K2ClBr (R-3m, #166), (0001) biaxial strain, ε = -0.5% by r²SCAN -> lattice parameter a 4.534 Å, unit cell dimension c 22.48 Å, calculated density 2.409 g/cm^3, mean nearest-neighbor separation 3.194 Å, shortest K nearest-neighbour distance 3.167 Å, first-shell K bond distance (max.) 3.272 Å
Ru2GeSi (P21, #4) by PBE -> lattice parameter a 4.807 Å, unit-cell edge length b 4.816 Å, unit cell dimension c 4.824 Å, calculated density 9.006 g/cm^3, mean nearest-neighbor separation 2.432 Å, ∠(a, c) of the conventional cell 90.96 °
Na4Au3 (Cmmm), +1% biaxial strain in the (001) plane by PBEsol -> lattice parameter a 5.007 Å, unit-cell edge length b 20.21 Å, unit cell dimension c 2.830 Å, calculated density 7.917 g/cm^3, mean nearest-neighbor separation 2.830 Å, shortest Au nearest-neighbour distance 2.830 Å
FeCrSiGe (P21, #4) by PBEsol -> lattice parameter a 4.583 Å, unit-cell edge length b 4.542 Å, unit cell dimension c 4.587 Å, calculated density 7.255 g/cm^3, mean nearest-neighbor separation 2.312 Å, ∠(a, c) of the conventional cell 91.22 °
In2SbCl (Pmn21), -1% uniaxial strain along [010] by PBEsol -> lattice parameter a 4.526 Å, unit-cell edge length b 9.154 Å, unit cell dimension c 5.520 Å, calculated density 5.617 g/cm^3, mean nearest-neighbor separation 2.701 Å, shortest In nearest-neighbour distance 2.596 Å
Sc4Ir7Co (C2/m, #12), +1.6% [001] uniaxial strain by PBEsol -> lattice parameter a 8.768 Å, unit-cell edge length b 5.156 Å, unit cell dimension c 9.118 Å, calculated density 13.67 g/cm^3, mean nearest-neighbor separation 2.656 Å, shortest Sc nearest-neighbour distance 2.934 Å
HfTiSi2 (Pmn21, #31) by PBE -> lattice parameter a 3.721 Å, unit-cell edge length b 6.726 Å, unit cell dimension c 5.150 Å, calculated density 7.280 g/cm^3, mean nearest-neighbor separation 2.538 Å
Pr2Ni5B4 (C2/m) by PBE -> lattice parameter a 9.787 Å, unit-cell edge length b 5.125 Å, unit cell dimension c 6.794 Å, ∠(a, c) of the conventional cell 125.6 °
SrYCo14Ni3 (R3m, #160) by PBE -> lattice parameter a 8.392 Å, unit cell dimension c 12.04 Å
WMoN2 (Pmm2, #25), -0.75% [010] uniaxial strain by r²SCAN -> lattice parameter a 2.866 Å, unit-cell edge length b 2.852 Å, unit cell dimension c 4.976 Å, calculated density 12.57 g/cm^3, mean nearest-neighbor separation 2.167 Å, shortest W nearest-neighbour distance 2.150 Å
TiSi3O8 (P3m1) by r²SCAN -> lattice parameter a 5.364 Å, unit cell dimension c 8.956 Å, calculated density 1.935 g/cm^3, mean nearest-neighbor separation 1.623 Å, shortest Ti nearest-neighbour distance 1.771 Å, first-shell Ti bond distance (max.) 1.816 Å
TiHfCN (P4/mmm, #123) by PBE -> lattice parameter a 3.137 Å, unit cell dimension c 4.493 Å, calculated density 9.476 g/cm^3, mean nearest-neighbor separation 2.219 Å
Cd2GeZnO4 (Amm2), at 6 GPa by PBE+D3(BJ) -> lattice parameter a 4.190 Å, unit-cell edge length b 6.942 Å, unit cell dimension c 6.691 Å, calculated density 7.283 g/cm^3, mean nearest-neighbor separation 2.053 Å, average of the 4 shortest interatomic distances from the Ge site 1.977 Å
InVTe4 (P21/m, #11), treated as non-magnetic by PBE+D3(BJ) -> lattice parameter a 6.872 Å, unit-cell edge length b 3.603 Å, unit cell dimension c 13.01 Å, calculated density 7.100 g/cm^3, mean nearest-neighbor separation 2.768 Å
LiFePO4 (Fdd2), spins ferromagnetic by PBE -> lattice parameter a 5.674 Å, unit-cell edge length b 11.26 Å, unit cell dimension c 9.366 Å, calculated density 3.503 g/cm^3, mean nearest-neighbor separation 1.704 Å; vs measured: LiFePO4 (Pnma): density 3.7 g/cm³
InGa2Sb3 (P3m1, #156) by r²SCAN -> lattice parameter a 4.422 Å, unit cell dimension c 21.95 Å, calculated density 5.535 g/cm^3, mean nearest-neighbor separation 2.691 Å